{"compound": "Mn6NiBi2", "space_group": "P-62m", "method": "DFT (PBEsol)", "remark": "not the ground state", "bulk modulus B0 [GPa]": 67}